{"compound": "TiMnO4", "space_group": "P21/c", "system": "+2% biaxial strain in the (001) plane", "method": "DFT-PBEsol", "mean electron mass [m_e]": 0.59}
{"compound": "Rb2ZnHgF6", "space_group": "Fm-3m, No. 225", "method": "DFT-PBEsol", "mean electron mass [m_e]": 0.41}
{"compound": "Ba4Zr3O10", "space_group": "I4/mmm, No. 139", "system": "at 8 GPa", "method": "GAM", "mean electron mass [m_e]": 0.55}
{"compound": "Sr3Pb5O8", "space_group": "I4mm", "system": "on the lattice of Ba3Pb5O8", "method": "TASK", "mean electron mass [m_e]": 0.86}
{"compound": "magnesium gallate (MgGa2O4)", "space_group": "Pnma, No. 62", "system": "+1.12% shear strain between [100] and [010]", "method": "DFT-r2SCAN", "mean electron mass [m_e]": 0.28}
{"compound": "Ca4Cd2As2BiSb", "space_group": "Cm, No. 8", "system": "on the lattice of Ca4Mg2As2BiSb", "method": "DFT-PBEsol", "mean electron mass [m_e]": 0.09}
{"compound": "In2Al4As5P", "space_group": "P3m1, No. 156", "method": "DFT-HSE06", "remark": "doubtful", "mean electron mass [m_e]": 0.13}
{"compound": "Si2PN3", "space_group": "P21, No. 4", "method": "DFT (LDA)", "mean electron mass [m_e]": 0.54}
{"compound": "A-type yttria", "space_group": "P-3m1, No. 164", "system": "-3.6% uniaxial strain along [1-100]", "method": "DFT-PBEsol", "mean electron mass [m_e]": 0.79}
{"compound": "SO3", "space_group": "P-421c", "method": "PBEsol+D3", "mean electron mass [m_e]": 1.25}
{"compound": "LaInTeSe", "space_group": "R3m, No. 160", "method": "mTASK", "mean electron mass [m_e]": 0.85}
{"compound": "LN-type zinc metastannate", "system": "+1.2% uniaxial strain along [1-100]", "method": "DFT-PBEsol", "mean electron mass [m_e]": 0.18}